Calculated properties

formula; symmetry; case; functional; remark; result
tetragonal Pt2FeMg; P4/mmm; +0.5% equibiaxial strain in (001); r2SCAN; -; volume per atom 14.8 Å^3/atom
cubic SnTi3; Pm-3n; -; r2SCAN; -; min. optical phonon freq. at Γ (imag. as negative) 94.10 cm^-1
rhombohedral Cd3MgTe3Se; R3m; -; r2SCAN; without LO-TO splitting; highest phonon wavenumber at q = 0 (without LO–TO splitting) 264 cm^-1
cubic AlNiSb; F-43m; -; r2SCAN; -; min. optical phonon freq. at Γ (imag. as negative) 206.7 cm^-1